{"formula": "Ba4Au2AsP", "sg": "P2/m", "xc": "DD-PBE0", "theoretical largest energy gap near the Fermi level [eV]": 1.217, "theoretical ε(lowest unoccupied) − ε(highest occupied) [eV]": 1.217}
{"formula": "rocksalt indium monophosphide", "case": "Y incorporated on the In sublattice (Y(In)), 1 in every 16 substituted", "xc": "PET-OMAD-S (machine-learned potential)", "substitutional energy [eV]": -2.58}
{"formula": "La3In5", "sg": "Cmcm", "case": "Ga substituting for In (site 2 of 3), 5% Ga", "xc": "mBEEF", "D(E) averaged from about 0.4 eV below to about 0.4 eV above E_F [states/eV per atom]": 0.718}
{"formula": "Sc4AsTe3Se", "sg": "Cm", "xc": "r2SCAN meta-GGA", "enthalpy of formation [eV per atom]": -1.49}
{"formula": "LaRhSn2", "sg": "R-3m", "case": "Co incorporated on the Rh sublattice (Co(Rh)), 1 in every 8 substituted", "xc": "r2SCAN+rVV10", "D(E) averaged from about 0.4 eV below to about 0.4 eV above E_F [states/eV per atom]": 0.531}
{"formula": "SnGe9Si2", "sg": "P-4m2", "case": "In incorporated on the Sn sublattice (In(Sn)), 1 in every 4 substituted", "xc": "HSE06 hybrid DFT", "theoretical largest energy gap near the Fermi level [eV]": 0.372, "theoretical ε(lowest unoccupied) − ε(highest occupied) [eV]": 0.000}
{"formula": "WMo3S7Se", "sg": "Cm", "xc": "HSE06@PBE", "theoretical largest energy gap near the Fermi level [eV]": 1.342, "theoretical ε(lowest unoccupied) − ε(highest occupied) [eV]": 1.342}
{"formula": "Zr3Te", "case": "(110) film, about 10 Å thick", "xc": "DFT-LDA", "work function φ [eV]": 4.21}
{"formula": "Mn5Ge", "sg": "Cmmm", "case": "(100) surface, 5.6 Å film", "xc": "r2SCAN meta-GGA", "total magnetic moment per atom [Bohr magnetons per atom]": 2.56}
{"formula": "Mg2TiRh4In", "sg": "P4/mmm", "case": "Ga incorporated on the In sublattice (Ga(In)), 1 in every 4 substituted", "xc": "r2SCAN meta-GGA", "substitutional energy [eV]": -0.45}
{"formula": "wurtzite BP", "sg": "P63mc", "experimental value": "BP (zinc blende, F-43m): band gap = 2.0 eV", "xc": "HLE17", "theoretical largest energy gap near the Fermi level [eV]": 2.202, "theoretical ε(lowest unoccupied) − ε(highest occupied) [eV]": 2.202}
{"formula": "CuGaGe", "sg": "F-43m", "case": "Cd incorporated on the Ga sublattice (Cd(Ga)), 1 in every 8 substituted", "xc": "r2SCAN meta-GGA", "cell length a [Å]": 5.826, "mean distance between the dopant and its 4 nearest neighbours [Å]": 2.602, "relative variation of the volume per atom [%]": 1.412}